r2SCAN+rVV10 on rescaled r2SCAN geometries run on AuAl2 (space group Fm-3m), F trapped at a vacancy of Al, F next to 1 Al, including the vacancy's formation, F taken from HF with release of H2, removed Al referred to the pure element (remark: not checked against measurements; it has a very soft mode at the vacancy, so its vibrations are rough) finished: solution energy (with zero-point energy from r2SCAN) = 1.88 eV
r2SCAN run on amorphous In-Ga-Zn oxide (In:Ga:Zn = 2:3:1), O atom (of a hydroxyl; neighbours Ga at 2.01 Å (which has 5 O), Ga at 2.10 Å (5 O), Ga at 2.17 Å (5 O); H at 0.969 Å; 0.97 Å from the defect) at an O vacancy holding two H (charge +2; as one H on metal and a hydroxyl; the missing O was bonded to 1 In and 2 Ga; nearest metals Ga at 2.0 Å, In at 2.0 Å, Ga at 2.5 Å, Zn at 3.5 Å and Ga at 3.5 Å) (remark: such values missed their lab check; a learned potential made the glass) finished: quadrupole coupling C_Q of ¹⁷O = -5.99 MHz, field-gradient asymmetry η = 0.44
r2SCAN on HSE06 geometries run on monoclinic HfO2 (space group P21/c), F on O's site next to interstitial H, charge +1, spin 1/2, on the O site with 3 Hf at a mean 2.08 Å, about C1 symmetry, nucleus: Hf with 7 O at 2.05 to 2.27 Å, 5.66 Å from the atom with the most spin (remark: hardly checked against measurements for such a metal; this charge is never the stable one; the orbital term is left out, and may be large; the isotropic part lacks core polarization) finished: isotropic ¹⁷⁷Hf hyperfine coupling a = 14.7 MHz, axial ¹⁷⁷Hf hyperfine coupling b (A∥ = a + 2b) = -0.39 MHz
rev-vdW-DF2//r2SCAN+rVV10 run on amorphous WO3 slab with a surface OH density of 4.1 per nm², modeling the native oxide on tungsten, reaction O-H* + Ru(EtCp)2 → O-Ru(EtCp)* + EtCpH (Ru(EtCp)2 = bis(ethylcyclopentadienyl)ruthenium) at a full inhibitor layer of butylphosphonic acid (bound by BuPO3H2 + OH* → PC4H10O3* + H2O; 1.4 per nm²), less one molecule per cell,, 1.46 nm² supercell (remark: not checked against measurements; one patch of a glass that a learned potential made; the separated products may be too high) finished: reaction energy (from the separated reactants to the separated products) = 0.61 eV